Computed values

With r²SCAN+rVV10, we obtain for tetragonal Ta₃B₂ (110)/tetragonal hafnium oxide (100) a shortest distance across the interface of 1.98 Å and an interface dipole Δ of 2.12 eV. Calculations on Hf3Ta2Ge3 [P63/mcm] with r²SCAN+rVV10 yield a crystal density of 12.98 g/cm3, a ΔE vs. competing phases of 16 meV/atom, an atomization energy per atom of 6.81 eV/atom and a density of states at the Fermi energy of 0.51 per eV per atom.